First-principles data

Pca2₁ ZrO2 with 3.12% Zn on cation sites, compensated by vacancies on 1.56% of O sites, εxx = εyy = 0% referred to the polar phase's (001) plane, this phase's own lowest-energy orientation, one SQS realization, Zr31ZnO63 by LDA (remark: not checked against measurements) → calculated E_gap (counting any defect levels) 3.44 eV
divanadium nitride (V2N) in P-31m, Li substitutional on vanadium by r2SCAN → partial charge on lithium from Bader analysis 0.85 e, magnetic moment on the Li atom 0 Bohr magnetons, relaxation volume -0.6 Å³, minimum Li-N distance 1.99 angstrom
amorphous multicomponent oxide with In, Ga and Zn cations in a mole ratio of 1:1:2, O atom (bonded to 1 In and 3 Zn; 3.35 Å from the defect) at an O vacancy with one H 2.4 Å away (charge -1; as H on metal; the missing O was bonded to 1 In, 1 Ga and 2 Zn; the metals nearest to the vacant site are Zn at 1.5 Å, Zn at 1.6 Å, In at 2.0 Å, Ga at 3.0 Å and Ga at 3.6 Å) by r2SCAN (remark: not checked against measurements; a learned potential made the glass; it may ionize in a larger cell; metals trap two of the electrons, and in HSE06 such forms are almost never as stable as charge +1; includes a lasting rearrangement of the glass; without the cell's charged background, about 0.2 eV higher per unit of positive charge; with the core hole its sign may differ) → O 1s binding energy shift in the initial-state approximation, relative to the O mean in the pristine film 0.22 eV, initial-state contribution to the O 1s binding energy shift, referenced to the same atom with no defect present -0.16 eV
interstitial O near the interface of HfO2 on Ge(001), 0.5 Å into the Ge from interface 1, the upper (001) face of Ge against HfO2, bonded to 2 Ge at charge +2, bonded to 1 Ge + 1 Hf at charge -2 by HSE06 (remark: one site in one model; includes a wider rearrangement of the stack; not converged with the cell's size; this method missed its lab check; includes rebonding) → configuration coordinate displacement ΔQ for the +2/0 transition 21.9 amu^½ Å
W in Pm-3n, A15 structure, in shear on (011) along [100], other stresses relaxed by PBEsol (remark: the same calculation in r2SCAN missed its lab check) → ideal shear strength (first maximum of the true stress) 20.2 GPa
F⁻/NH4⁺ etching of the Si-H bond of the Si(GeH3)3-H cluster (model for SiGe) in water, 3 additional explicit water molecules, 1 M preassociated etchant, associative pathway by LC-ωPBE-D3(BJ)/SMD//B3LYP-D4 (remark: this method missed its lab check; the change with temperature is unreliable) → log10(k_Eyring/s⁻¹) per bond at 80 °C with 1 mol/L pre-associated etchant -4.7
amorphous HfO2 film on amorphous In3GaZn2O8, O atom (bonded to 1 O at 1.45 Å and 2 Hf at 2.05 to 2.23 Å; bonded to the added O; 0.9 Å into the amorphous HfO2 from the interface) at interstitial O (charge 0; 1.0 Å into the amorphous HfO2 from the interface) in a stack by HSE06 ΔSCF (remark: atoms' shifts narrowly missed their lab check; one small model of the interface) → O 1s core-level shift relative to the same atom in the defect-free structure 2.48 eV
amorphous In-Ga-Zn oxide (In:Ga:Zn = 5:1:3), O atom (bonded to 3 In and 1 Zn; 3.57 Å from the defect) at interstitial H (charge -1; as H on metal; nearest metals In at 1.8 Å, In at 1.9 Å, Zn at 2.8 Å, Ga at 2.9 Å and Zn at 3.2 Å) by r2SCAN (remark: not checked against measurements; a learned potential made the glass; usually not the lowest form at this charge; without the cell's charged background, about 0.2 eV higher per unit of positive charge; with the core hole its sign may differ) → O 1s binding energy shift in the initial-state approximation, relative to the O mean in the pristine film -0.15 eV, initial-state contribution to the O 1s binding energy shift, referenced to the same atom with no defect present -0.06 eV
monoclinic gallia, Pb substitutional on Ga, charge 0, spin 1/2, on the Ga site with 6 O at a mean 2.00 Å, about Cs symmetry, nucleus: O with 2 Ga at 1.83 to 1.93 Å and 1 Pb at 2.20 Å, 2.2 Å from the atom with the most spin, mean of 2 alike by PBEsol on HSE06 geometries (remark: this charge is never the stable one) → isotropic ¹⁷O hyperfine constant A_iso -70.1 MHz, ¹⁷O dipolar hyperfine coupling T (A∥ = a_iso + 2T) -20.6 MHz, ¹⁷O quadrupole coupling constant 4.56 MHz, Voronoi spin population of the atom 0.132 electrons
β-trisilicon tetranitride, Mg–Hf complex (Mg(Si)–Hf(Si)), charge -1, spin 1/2, about Cs symmetry, nucleus: Mg with 4 N at 1.90 to 2.01 Å, part of the defect, 2.01 Å from the atom with the most spin by DD-PBE0 on HSE06 geometries (remark: the sign means little, as η is near 1) → e²qQ/h for ²⁵Mg 13.7 MHz
H2 adsorbed on the Ru(0001) surface precovered with 9.8 × 10^14 NH/cm², 1.02 nm² surface supercell by optB88-vdW//rev-vdW-DF2 (remark: a rough estimate, and no saddle) → energy barrier for the molecule to penetrate the adlayer, relative to the gas phase 0.34 eV
2H-WSe2 (P63/mmc) with Br on 2.08% of the Se sites (6.7×10²⁰ cm⁻³), bulk layered crystal, periodic array of neutral dopants, at the undoped r2SCAN+rVV10 lattice, no spin-orbit coupling by r²SCAN on r²SCAN+rVV10 geometries (remark: not checked against measurements) → conduction band edge shift ΔEc on doping (lowest split level) -0.141 eV, spectral weight of the lowest CBM-derived level 45 %, change in energy on doping of the second-lowest level arising from the conduction band edge splitting -0.025 eV, CB-edge spectral weight in the 2nd-lowest split level 41 %, doping-induced shift of the third-lowest sublevel of the split conduction band edge 0.046 eV, SW of the third-lowest conduction-band-edge sublevel 9 %
cubic diamond (carbon), nitrogen-vacancy (NV) center (Vac(C)–N(C)), net spin moment: 1 μB for charge 0, 2 μB for charge -1 by HSE06 (remark: may be a broken-symmetry spin state; such values missed their lab check) → lattice relaxation energy in charge state 0, starting from the relaxed structure of charge state -1 0.11 eV, HR factor, q = 0, starting at the q = -1 geometry 1.2, effective phonon frequency ħΩ for charge state 0 in the 0/-1 configuration coordinate diagram 86 meV, lattice relaxation energy in charge state -1, starting from the relaxed structure of charge state 0 0.10 eV, HR factor, q = -1, starting at the q = 0 geometry 1.2, effective phonon frequency ħΩ for charge state -1 in the 0/-1 configuration coordinate diagram 82 meV
H3O⁺ acid-hydrolysis intermediate of Ga(OH)2(H2O)-PH2 (GaP cluster) on the path to aqueous Ga-P bond cleavage, 4 further explicit waters, etchant at 1 mol/L, hydrolysis; at this point: with the bond whole and no new group other than water on the metal by ωB97M-V/SMD//B3LYP-D4 → Wiberg bond index of the Ga–P bond to the leaving group 0.50, IAO atomic charge on the departing P atom 0.25 e
(101)-oriented alpha-cristobalite SiO2 with a silanol number of 4.9 OH/nm2 (all single silanols), reaction O-WF5* + MeNH2 → O-WF4(NHMe)* + HF (co-reactant's ligand exchange; following O-H* + WF6 → O-WF5* + HF; the grafted W is bonded to one O of the surface), 1.63 nm² surface cell by transition-state theory on HSE06-D3(BJ)//r²SCAN+rVV10 with a ωB97M-V cluster correction (remark: r2SCAN+rVV10 missed its lab check on barriers; a higher saddle may lie on the way; the products lie above the transition state) → lg(k/s⁻¹) for passage over the barrier from the adsorbed state at 300 °C 6.2, lg(k/s⁻¹) for passage over the barrier from the adsorbed state at 400 °C 7.4
reaction Zr(CH3O)(MeCp)2(CH3)* + H* → Zr(MeCp)2(CH3)* + CH3OH* on Si-terminated ZrSi2(021) (axes c < a < b) by r²SCAN+rVV10//rev-vdW-DF2 (remark: this method puts whole depositions too far uphill) → ΔE_rxn (species adsorbed separately) 1.02 eV